formula & case & method & remark & log₁₀ of the Arrhenius prefactor for the surface reaction starting from the adsorbed state, in s⁻¹, at 250 °C & log k (base 10, k in s⁻¹) for the surface reaction from the adsorbed state at 250 °C \\
\hline
methylated amorphous SiO2 (a model of SiOCH), with 2.8 Si-CH3 and 1.4 OH per nm² & reaction Ru(cymene)(chd) → Ru(cymene)* + chd (Ru(cymene)(chd) = (1,3-cyclohexadiene)(p-cymene)ruthenium), 1.45 nm² cell, gas at 10 Pa & transition-state theory on r2SCAN+rVV10 & this method missed its lab check on sticking probabilities; a higher saddle may lie on the way; a lower path may exist; an upper limit; one patch of a glass that a learned potential made; the slab may have a lower form; with estimated vibrations & 12.0 & -23.7 \\
bare W(110) slab & reaction [C4H12NSi]* + Hf(NMe2)4 → NMe2* + [C4H12NSi]Hf(NMe2)3* (Hf(NMe2)4 = tetrakis(dimethylamido)hafnium) at a full inhibitor layer of bis(dimethylamino)dimethylsilane (bound by SiMe2(NMe2)2 → SiC4H12N* + C2H6N*; 1.3 per nm²), 1.48 nm² cell, gas at 10 Pa & transition-state theory on r2SCAN+rVV10 & not checked against measurements; from a constrained structure, not a true saddle; with estimated vibrations & 8.5 & -19.3 \\
bare Ru(0001) slab & reaction [C5H7O2]* + Ru(tmm)(CO)3 → [C5H7O2]Ru(tmm)(CO)2* + CO (Ru(tmm)(CO)3 = tricarbonyl(trimethylenemethane)ruthenium) at a full inhibitor layer of acetylacetone (enol) (bound by Hacac → C5H7O2* + ½ H2; 2.5 per nm²), less one molecule per cell,, 1.57 nm² cell, gas at 10 Pa & transition-state theory on r2SCAN+rVV10 & not checked against measurements; from a constrained structure, not a true saddle; the top may be a constrained point on the way into the layer; with estimated vibrations & 12.8 & 5.5 \\
HfO2(-111) (monoclinic, hydroxylated, terminal OH 2.3/nm², bridging OH 2.3/nm²) & reaction aniline → NHPh* + H* (by N-H scission), 1.31 nm² cell, gas at 10 Pa & transition-state theory on r2SCAN+rVV10 & this method missed its lab check on sticking probabilities; the adsorbed and transition states count from slightly different forms of the surface; the reference surface relaxed to a lower form; the surface rearranged as it relaxed; with estimated vibrations & 13.8 & 4.9 \\